Computed values

Within r2SCAN+SOC, Zn-site Ag (Ag_Zn) in Ba₃Au₂Zn₂P₄ (P3̄m1) (site fraction 1/8) (remark: doubtful: it includes the strain energy of another functional's geometry) is found to have a substitution energy of 0.4 eV.
Within r²SCAN, ZrTaAg (100) (P4/nmm) (film 6.8 angstroms in thickness) is found to have a density of states N(E) averaged over approximately EF ± 0.2 eV of 1.101 states/eV per atom.
Within sX-LDA, Cu₄Zn₂Si₂Te₇Se (P1) is found to have a calculated band gap of 0.6 eV.
A neutral As vacancy defect (Vac_As) (8-fold site) in CsMg₄As₃ (P4/mmm) (32-site supercell) was studied in HSE06, where its calculated energy of the lowest unoccupied state relative to the highest occupied state equals 0.000 eV and its max. atomic spin moment ms equals 0.015 μB.
Cd-site Hg (Hg_Cd) in a sheet of CdI₂ (site fraction 1/16) was studied in AM05, where its IP equals 6.2 eV.
Within r2SCAN+rVV10, N-site As (As_N) in ZnGaNO (Pca2₁) (site fraction 1/8) is found to have a calculated maximum bandgap in the neighbourhood of the Fermi energy of 1.321 eV and a calculated energy of the lowest unoccupied state relative to the highest occupied state of 1.321 eV.
B-site C (C_B) in YRh₂NiB (P2/m) (site fraction 1/6) was studied in PBEsol, where its substitution energy equals 1.5 eV.
CuZnAs (110) (F4̄3m) (film 10.1 angstroms in thickness) was studied in r2SCAN+rVV10, where its surface energy γ equals 1.0 J/m2.